First-principles data

| Compound | Space group | Case | Functional | Result |
|---|---|---|---|---|
| monoclinic In3Ga5P2As6 | C2 | - | DFT-LDA | computed gap between filled and empty levels 0.029 eV |
| LiNbO3-type LiUO3 | - | Na substitutional on Li, substituted fraction x = 1/8 | M05-2X | computed gap between filled and empty levels 7.909 eV; net spin moment of the cell 8 μB; largest spin moment on one atom 1.034 μB |
| monoclinic Zn2Si3O8 | C2/m | neutral vacancy on the Zn sublattice, calculated in a cell of 26 atoms | HSE06 hybrid DFT | computed gap between filled and empty levels 0.342 eV; largest spin moment on one atom 0.523 μB |
| In5Al2Sb7 | Imm2 | neutral Sb vacancy (site 1 of 4), 28-atom cell | DFT-LDA | computed gap between filled and empty levels 0.000 eV |